Calculated properties

- HI adsorbed on I-precovered Ru(0001) with 5.9 I atoms per nm², 1.02 nm² cell: optB88-vdW//rev-vdW-DF2 (remark: the same calculation in rev-vdW-DF2 missed its lab check on clean surfaces; an adsorbed state may be short-lived) change in adsorption energy from the clean surface (positive if weaker) 0.02 eV